Q: What does r2SCAN+rVV10 give for a SrRuO3/t-PbTiO3 (P4mm)/SrRuO3 (001) junction with SrO-terminated electrodes at zero bias (short circuit) (thickness 25 cation planes, terminated by TiO2, SrRuO3 in the cubic perovskite structure strained to match the ferroelectric, abrupt junctions, single-domain state) (remark: not checked against measurements; carriers spilled into the film in r2SCAN+rVV10, so barriers and fields reflect a pinned band edge, not the interface)?
A: The zero-field P⊥ of the film-center structure is 62.1 μC cm⁻².